Calculated properties

Task: estimate the MS0 result for Co2HfSi2 in I4/mmm.
Answer: density of states within about 0.2 eV of the Fermi energy 0.362 states/eV per atom

Task: estimate the BEEF-vdW result for CuRh in R-3m.
Answer: density of states within about 0.2 eV of the Fermi energy 1.463 states/eV per atom, avg. Fermi velocity vF 3.234 10⁵ m/s, unscreened plasma energy averaged over polarisation directions 6.783 eV, Drude plasma frequency for light polarized in the basal plane 7.284 eV, free-carrier plasma energy in the c direction 5.649 eV and mean ρ0 × λ over crystal directions 5.224 10⁻¹⁶ Ω m²

Q: What does LDA give for Ge4C in R3m?
A: The density of states within about 0.2 eV of the Fermi energy is 0.101 states/eV per atom.

Q: What does LDA give for Sc2GeTe in R3m?
A: The density of states within about 0.2 eV of the Fermi energy is 0.309 states/eV per atom, the avg. Fermi velocity vF is 4.198 10⁵ m/s and the relative energy E_rel (reference: P63/mmc structure) is 86.46 meV/atom.

Q: What does LAK give for CuO3Sr2 in Immm (-1.2% (001) biaxial strain)?
A: The density of states within about 0.2 eV of the Fermi energy is 0.117 states/eV per atom.

Task: estimate the PBEsol result for TiTa2Mo in Fm-3m (on the lattice of TiV2Mo).
Answer: density of states within about 0.2 eV of the Fermi energy 1.169 states/eV per atom, avg. Fermi velocity vF 5.605 10⁵ m/s, unscreened plasma energy averaged over polarisation directions 9.017 eV and mean ρ0 × λ over crystal directions 3.968 10⁻¹⁶ Ω m²

Task: estimate the vdW-DF-cx result for GaNiTi in P-62m (-0.5% (10-10) biaxial strain).
Answer: density of states within about 0.2 eV of the Fermi energy 0.670 states/eV per atom

Task: estimate the SCAN result for GeZr in Cmcm.
Answer: density of states within about 0.2 eV of the Fermi energy 0.310 states/eV per atom, avg. Fermi velocity vF 4.316 10⁵ m/s and relative energy E_rel (reference: Fm-3m structure) -61.63 meV/atom

Task: estimate the PBEsol result for Mo3IrAgAl3 in P3m1 (remark: doubtful: the average over energy may be far from the value at the Fermi level itself, and can even change the other way).
Answer: density of states within about 0.2 eV of the Fermi energy 0.559 states/eV per atom

Task: estimate the PBEsol result for HfN4Ta2V in P4mm (fixed Ta2NbVN4 cell).
Answer: density of states within about 0.2 eV of the Fermi energy 0.528 states/eV per atom

Q: What does LDA give for MgTi5 in P-6m2 (at 10 GPa)?
A: The density of states within about 0.2 eV of the Fermi energy is 0.959 states/eV per atom.

Q: What does MS2 give for CaCuO2 in P4/mmm (biaxially strained by +1.6% in the (110) plane, cell otherwise fixed)?
A: The density of states within about 0.2 eV of the Fermi energy is 0.175 states/eV per atom, the avg. Fermi velocity vF is 6.809 10⁵ m/s, the energy difference ΔE with respect to the unstrained lattice is 5.577 meV/atom and the mean in-plane stress σ∥ (positive = tensile) is 4.867 GPa.